Relaxed structures from a DFT study of La on Hf's site next to interstitial H in HfZrO4 (Pc); polar orthorhombic phase, Hf and Zr in alternate (001) planes

They can include metastable forms, forms that only their symmetry keeps from distorting, and reference structures, such as a clean host or a free molecule. Many lattices were held, and may come from another functional. Learned potentials proposed many of the starting structures, and made any amorphous part.

A supercell with the defect (1 H, 15 Hf, 1 La, 64 O and 16 Zr atoms, charge -2), relaxed in r2SCAN:
97
Lattice="10.5309 0 -0.0159 -0.0154 5.0511 10.1562 5.2654 -10.1022 -0.008" pbc="T T T"
Hf 10.714 -8.956 0.044
Hf 5.45 -8.939 -0.003
Hf 13.339 -6.236 -0.016
Hf 10.718 -3.865 -0.016
Hf 2.847 -1.159 0.019
Hf 8.06 -1.181 -0.013
O 6.663 -5.288 1.206
O 11.952 -5.247 1.245
O 4.063 -4.867 1.232
O 9.317 -4.869 1.223
O 9.324 0.172 1.22
O 1.439 -0.204 1.271
O 6.736 -0.178 1.269
O 4.088 0.152 1.291
O 5.968 -2.838 1.492
O 11.225 -7.921 1.827
O 8.556 -7.214 1.825
O 13.844 -7.198 1.824
O 11.25 -2.89 1.786
O 8.605 -2.189 1.773
O 5.93 -7.977 1.851
O 3.357 -2.185 1.86
Zr 7.685 -3.909 2.398
Zr 5.107 -6.252 2.526
Zr 10.351 -6.227 2.491
Zr 13.012 -3.882 2.515
Zr 10.376 -1.177 2.507
Zr 2.496 1.157 2.555
Zr 7.741 1.183 2.566
Zr 5.188 -1.355 2.667
O 6.663 -2.709 3.749
O 9.216 0.275 3.748
O 6.545 -5.264 3.789
O 11.767 -5.27 3.786
O 3.905 -4.847 3.793
O 9.101 -4.825 3.772
O 1.232 -0.218 3.827
O 6.362 -0.02 3.753
O 3.811 0.164 3.839
O 9.917 -2.28 4.245
O 9.779 -7.205 4.327
O 12.451 -7.895 4.401
O 15.097 -7.202 4.382
O 12.477 -2.917 4.369
O 1.909 2.173 4.401
O 4.478 -2.175 4.525
Hf 8.055 -6.197 5.05
Hf 10.723 -3.92 5.04
Hf 13.352 -6.2 5.054
Hf 5.523 -3.907 5.1
La 7.953 -1.366 5.114
Hf 2.751 -1.172 5.091
Hf 5.375 1.215 5.076
Hf 10.679 1.154 5.063
H 7.594 -3.613 5.58
O 11.954 -5.24 6.324
O 9.338 -4.905 6.329
O 14.546 -4.814 6.313
O 11.907 -0.191 6.337
O 3.967 0.231 6.336
O 6.555 -5.41 6.355
O 6.511 -0.09 6.4
O 9.334 0.234 6.393
O 5.909 -2.871 6.91
O 11.184 -2.886 6.864
O 11.177 2.125 6.942
O 5.93 2.222 6.875
O 3.292 2.897 6.874
O 8.565 2.908 6.878
O 3.251 -2.119 6.969
O 8.589 -2.128 7.302
Zr 10.365 -6.226 7.614
Zr 15.592 -6.242 7.598
Zr 7.703 -3.917 7.566
Zr 12.981 -3.863 7.598
Zr 5.045 -1.153 7.596
Zr 2.437 1.215 7.605
Zr 7.73 1.177 7.581
Zr 10.38 -1.168 7.66
O 6.484 -5.253 8.892
O 11.743 -5.243 8.893
O 14.368 -4.865 8.867
O 9.122 -4.841 8.901
O 6.505 -0.236 8.869
O 11.768 -0.18 8.904
O 3.832 0.173 8.872
O 9.128 0.216 8.904
O 12.443 -2.876 9.445
O 7.174 2.184 9.35
O 4.491 2.835 9.375
O 7.169 -2.916 9.504
O 4.543 -2.185 9.475
O 1.914 2.197 9.474
O 9.801 2.87 9.455
O 9.889 -2.142 9.592
Hf 5.415 1.14 10.046
Hf 8.083 -1.22 10.093

A supercell with the defect (1 H, 15 Hf, 1 La, 64 O and 16 Zr atoms, charge -2), relaxed in HSE06:
97
Lattice="10.5309 0 -0.0159 -0.0154 5.0511 10.1562 5.2654 -10.1022 -0.008" pbc="T T T"
Hf 5.452 -8.929 0.005
Hf 13.339 -6.239 -0.008
Hf 10.716 -3.859 -0.007
Hf 2.846 -1.164 0.029
Hf 8.062 -1.182 -0.007
Hf 10.714 -8.95 0.053
O 6.679 -5.271 1.222
O 4.076 -4.881 1.241
O 9.331 -4.879 1.235
O 9.346 0.156 1.222
O 11.966 -5.236 1.255
O 1.457 -0.188 1.281
O 6.757 -0.157 1.27
O 4.104 0.138 1.296
O 5.981 -2.822 1.491
O 5.945 -7.958 1.837
O 11.237 -7.906 1.815
O 8.571 -7.233 1.814
O 13.858 -7.218 1.808
O 11.263 -2.872 1.771
O 3.369 -2.205 1.845
O 8.616 -2.204 1.755
Zr 7.69 -3.903 2.412
Zr 5.102 -6.257 2.538
Zr 10.351 -6.23 2.503
Zr 13.008 -3.881 2.526
Zr 10.375 -1.179 2.516
Zr 2.496 1.159 2.57
Zr 7.74 1.186 2.577
Zr 5.184 -1.359 2.673
O 6.529 -5.256 3.798
O 11.749 -5.256 3.791
O 3.882 -4.867 3.793
O 9.086 -4.846 3.772
O 6.667 -2.702 3.751
O 1.219 -0.211 3.834
O 6.352 -0.017 3.757
O 3.799 0.151 3.843
O 9.204 0.263 3.751
O 9.892 -2.298 4.226
O 9.767 -7.22 4.314
O 12.44 -7.883 4.381
O 15.086 -7.215 4.367
O 12.461 -2.904 4.353
O 1.898 2.18 4.385
O 4.462 -2.193 4.494
Hf 10.719 -3.911 5.049
Hf 8.05 -6.203 5.057
Hf 13.349 -6.205 5.066
Hf 5.525 -3.9 5.107
La 7.948 -1.361 5.126
Hf 2.751 -1.178 5.1
Hf 5.375 1.22 5.086
Hf 10.674 1.154 5.074
H 7.602 -3.619 5.574
O 11.964 -5.224 6.33
O 9.343 -4.915 6.333
O 14.56 -4.824 6.318
O 11.917 -0.181 6.346
O 3.977 0.221 6.343
O 6.563 -5.399 6.37
O 6.518 -0.075 6.414
O 9.341 0.225 6.405
O 11.199 -2.868 6.849
O 5.924 -2.842 6.887
O 11.189 2.14 6.926
O 5.942 2.244 6.859
O 3.302 2.881 6.861
O 8.579 2.894 6.866
O 3.269 -2.133 6.955
O 8.612 -2.15 7.274
Zr 10.358 -6.227 7.621
Zr 15.595 -6.243 7.604
Zr 7.699 -3.912 7.567
Zr 12.98 -3.859 7.605
Zr 5.045 -1.146 7.608
Zr 2.434 1.216 7.613
Zr 7.726 1.185 7.595
Zr 10.373 -1.172 7.67
O 6.465 -5.237 8.897
O 11.726 -5.229 8.894
O 9.102 -4.855 8.901
O 14.352 -4.876 8.867
O 6.488 -0.218 8.88
O 11.753 -0.166 8.909
O 3.82 0.166 8.878
O 9.109 0.201 8.91
O 7.163 2.2 9.337
O 12.433 -2.86 9.426
O 4.484 2.826 9.364
O 9.792 2.857 9.435
O 7.159 -2.897 9.478
O 4.534 -2.193 9.459
O 1.904 2.21 9.456
O 9.877 -2.152 9.578
Hf 8.081 -1.224 10.109
Hf 5.411 1.149 10.064

A supercell with the defect (1 H, 15 Hf, 1 La, 64 O and 16 Zr atoms, charge -2), relaxed in PBEsol:
97
Lattice="10.5309 0 -0.0159 -0.0154 5.0511 10.1562 5.2654 -10.1022 -0.008" pbc="T T T"
Hf 10.713 -8.957 0.044
Hf 5.451 -8.938 -0.003
Hf 13.34 -6.237 -0.017
Hf 10.719 -3.864 -0.015
Hf 2.848 -1.158 0.021
Hf 8.06 -1.181 -0.012
O 6.662 -5.286 1.213
O 4.063 -4.869 1.24
O 9.316 -4.869 1.231
O 9.324 0.171 1.229
O 11.953 -5.245 1.254
O 1.439 -0.2 1.28
O 6.736 -0.177 1.276
O 4.088 0.151 1.301
O 5.972 -2.837 1.497
O 5.937 -7.97 1.844
O 11.23 -7.917 1.823
O 8.562 -7.219 1.819
O 13.85 -7.205 1.819
O 11.254 -2.883 1.782
O 8.61 -2.194 1.769
O 3.361 -2.189 1.855
Zr 7.681 -3.908 2.398
Zr 5.103 -6.25 2.526
Zr 10.35 -6.225 2.491
Zr 13.009 -3.882 2.515
Zr 10.372 -1.175 2.509
Zr 2.494 1.158 2.556
Zr 7.739 1.18 2.565
Zr 5.185 -1.356 2.671
O 6.543 -5.26 3.79
O 11.763 -5.268 3.79
O 3.9 -4.849 3.796
O 9.099 -4.824 3.773
O 6.666 -2.7 3.753
O 1.228 -0.216 3.831
O 6.364 -0.023 3.759
O 3.809 0.164 3.844
O 9.208 0.27 3.756
O 9.906 -2.278 4.239
O 9.777 -7.202 4.321
O 12.448 -7.894 4.393
O 15.095 -7.202 4.374
O 12.472 -2.915 4.36
O 1.908 2.174 4.394
O 4.473 -2.178 4.514
Hf 8.056 -6.193 5.049
Hf 10.721 -3.916 5.04
Hf 13.351 -6.199 5.052
Hf 5.528 -3.906 5.1
La 7.952 -1.362 5.12
Hf 2.751 -1.172 5.092
Hf 5.375 1.217 5.075
Hf 10.678 1.154 5.063
H 7.597 -3.626 5.563
O 11.952 -5.239 6.331
O 9.336 -4.904 6.337
O 14.546 -4.815 6.322
O 11.908 -0.188 6.346
O 3.969 0.229 6.343
O 6.554 -5.41 6.365
O 6.514 -0.088 6.407
O 9.333 0.229 6.401
O 5.921 -2.86 6.897
O 11.194 -2.88 6.858
O 11.179 2.13 6.937
O 5.936 2.227 6.872
O 3.297 2.894 6.871
O 8.568 2.902 6.872
O 3.26 -2.125 6.963
O 8.603 -2.145 7.281
Zr 10.362 -6.226 7.614
Zr 15.585 -6.24 7.598
Zr 7.699 -3.923 7.564
Zr 12.978 -3.864 7.597
Zr 5.043 -1.152 7.596
Zr 2.432 1.216 7.605
Zr 7.728 1.177 7.582
Zr 10.377 -1.168 7.66
O 6.48 -5.254 8.897
O 11.741 -5.244 8.897
O 14.365 -4.865 8.872
O 9.119 -4.841 8.904
O 6.503 -0.236 8.872
O 11.765 -0.18 8.908
O 3.829 0.173 8.876
O 9.123 0.213 8.907
O 7.174 2.181 9.349
O 12.442 -2.878 9.439
O 4.492 2.837 9.373
O 9.798 2.869 9.446
O 7.168 -2.913 9.487
O 4.543 -2.184 9.466
O 1.914 2.196 9.467
O 9.887 -2.143 9.582
Hf 5.415 1.139 10.047
Hf 8.084 -1.22 10.095

A supercell with the defect (1 H, 15 Hf, 1 La, 64 O and 16 Zr atoms, charge -2), relaxed in RPBE:
97
Lattice="10.5309 0 -0.0159 -0.0154 5.0511 10.1562 5.2654 -10.1022 -0.008" pbc="T T T"
Hf 10.713 -8.96 0.035
Hf 2.848 -1.157 0.011
O 6.646 -5.304 1.195
O 11.939 -5.259 1.24
O 4.049 -4.853 1.226
O 9.302 -4.86 1.217
O 9.303 0.188 1.222
O 1.421 -0.22 1.268
O 6.715 -0.197 1.273
O 4.072 0.164 1.29
O 5.96 -2.847 1.493
O 11.214 -7.931 1.846
O 8.546 -7.202 1.844
O 13.831 -7.184 1.847
O 11.241 -2.902 1.806
O 8.601 -2.182 1.791
O 5.919 -7.989 1.87
O 3.351 -2.172 1.885
Zr 7.676 -3.915 2.381
Zr 5.103 -6.249 2.512
Zr 10.349 -6.224 2.48
Zr 13.012 -3.888 2.503
Zr 10.37 -1.175 2.499
Zr 2.493 1.152 2.542
Zr 7.739 1.177 2.558
Zr 5.193 -1.353 2.662
O 6.671 -2.708 3.744
O 9.215 0.28 3.745
O 6.554 -5.27 3.773
O 11.778 -5.282 3.775
O 3.921 -4.828 3.785
O 9.108 -4.794 3.764
O 1.24 -0.226 3.814
O 6.378 -0.031 3.751
O 3.823 0.178 3.828
O 9.801 -7.177 4.342
O 9.939 -2.245 4.272
O 15.115 -7.183 4.392
O 12.499 -2.938 4.385
O 1.928 2.156 4.414
O 7.202 2.189 4.427
O 4.504 -2.148 4.558
Hf 8.057 -6.193 5.038
Hf 13.355 -6.196 5.043
Hf 10.723 -3.919 5.03
Hf 5.528 -3.906 5.099
La 7.957 -1.372 5.102
Hf 2.751 -1.17 5.082
Hf 5.376 1.214 5.066
Hf 10.678 1.153 5.052
H 7.579 -3.608 5.576
O 6.547 -5.422 6.347
O 11.938 -5.256 6.322
O 9.324 -4.888 6.327
O 14.532 -4.804 6.312
O 11.893 -0.201 6.331
O 3.955 0.243 6.331
O 6.505 -0.112 6.386
O 9.318 0.235 6.381
O 5.894 -2.897 6.948
O 11.171 -2.9 6.885
O 5.919 2.202 6.899
O 3.282 2.911 6.891
O 8.555 2.914 6.893
O 3.235 -2.11 6.992
O 11.164 2.114 6.963
O 8.569 -2.117 7.31
Zr 10.36 -6.223 7.602
Zr 15.586 -6.241 7.592
Zr 7.702 -3.922 7.561
Zr 12.976 -3.87 7.589
Zr 5.042 -1.156 7.581
Zr 10.375 -1.165 7.646
Zr 2.434 1.212 7.595
Zr 7.728 1.168 7.563
O 6.498 -5.273 8.883
O 11.753 -5.261 8.886
O 14.379 -4.852 8.862
O 9.136 -4.826 8.892
O 6.516 -0.256 8.851
O 11.777 -0.198 8.891
O 3.839 0.182 8.859
O 9.139 0.23 8.89
O 7.197 2.158 9.362
O 4.507 2.853 9.383
O 7.191 -2.944 9.527
O 12.463 -2.904 9.465
O 4.564 -2.165 9.492
O 1.935 2.173 9.49
O 9.821 2.893 9.472
O 9.908 -2.126 9.598
Hf 5.418 1.135 10.027
Hf 5.432 -3.892 10.145
Hf 8.085 -1.222 10.08
Hf 13.324 -1.187 10.13
Hf 10.705 1.183 10.131
Hf 8.043 3.867 10.138
